Calculated properties

Compound & Space group & System & Method & Remark & Surface energy [J/m2] & measured \\
\hline
rhombohedral TaNbCN(11-20) slab & #160 & film thickness 4.7 Å & PBE & - & 2.79 & - \\
orthorhombic VWMoSi6(100) slab & #42 & film thickness 9.1 Å & SevenNet-l3i5 (machine-learned potential) & - & 1.58 & - \\
CoSn2 & I4/mcm & (101) surface, 4.2 Å film & MACE-MPA-0 (machine-learned potential) & - & 0.80 & - \\
trigonal CoPd(10-10) slab & #164 & film thickness 4.5 Å & PET-OMat-S (machine-learned potential) & - & 1.54 & - \\
Pb4S3Te & C2/m & (100) surface, 21.3 Å film & PBE & - & 0.35 & - \\
orthorhombic ZrNiGe2(100) slab & #31 & film thickness 5.9 Å & PBEsol & - & 1.44 & - \\
RuCuBC & Amm2 & (010) surface, 3.5 Å film & MACE-MPA-0 (machine-learned potential) & - & 1.38 & - \\
tetragonal HfSiTe(100) slab & #129 & film thickness 9.1 Å & WC & doubtful: it includes the strain energy of another functional's geometry & 1.57 & - \\
MgPb & Pmma & (001) surface, 10.7 Å film & LDA & doubtful: it includes the strain energy of another functional's geometry & 0.53 & - \\
akimotoite (MgSiO3) & #148 & (11-20)-oriented surface, film thickness 4.8 Å & MACE-MPA-0 (machine-learned potential) & - & 1.14 & - \\
tetragonal Na3AsS4(001) slab & #114 & film thickness 7.2 Å & rev-vdW-DF2 & doubtful: it includes the strain energy of another functional's geometry & 0.41 & - \\
rhombohedral AgAl(11-20) slab & #166 & film thickness 4.4 Å & PBE & doubtful: it includes the strain energy of another functional's geometry & 0.92 & - \\
tetragonal TiAuAg2(110) slab & #123 & film thickness 7.1 Å & EAM (force field) & - & 1.04 & - \\
orthorhombic FeNiB2(010) slab & #31 & film thickness 20.8 Å & PET-OMat-S (machine-learned potential) & - & 2.09 & - \\
triclinic RuP4(001) slab & - & film thickness 11.6 Å & PBE & doubtful: it includes the strain energy of another functional's geometry & 1.45 & - \\
rhombohedral NiPt(11-20) slab & #166 & film thickness 9.4 Å & PBEsol & - & 2.39 & - \\
FeB-type YNi(010) slab & - & film thickness 6.1 Å & PBE & doubtful: it includes the strain energy of another functional's geometry & 1.27 & - \\
CsCl-type CoAl(110) slab & - & film thickness 6.0 Å & PBEsol & - & 2.47 & - \\
orthorhombic TiNiSi(100) slab & #62 & film thickness 12.2 Å & PET-OMat-S (machine-learned potential) & - & 2.51 & - \\
cubic Fe(001) slab & #225 & film thickness 3.4 Å & PET-OMat-S (machine-learned potential) & - & 2.37 & Fe (Im-3m): mean surface energy = 2.1 J/m² (generally measured just below the melting point) \\
AlB3P2As2 & R3m & (11-20) surface, 3.4 Å film & PBE+D3(BJ) & doubtful: it includes the strain energy of another functional's geometry & 1.15 & - \\
monoclinic InAl3AsBi3(010) slab & #8 & film thickness 6.6 Å & LDA & doubtful: it includes the strain energy of another functional's geometry & 0.55 & - \\
orthorhombic SnSeS(110) slab & #74 & film thickness 5.3 Å & r2SCAN & - & 0.32 & - \\
tetragonal ZnS(001) slab & #136 & film thickness 15.2 Å & r2SCAN & - & 0.58 & - \\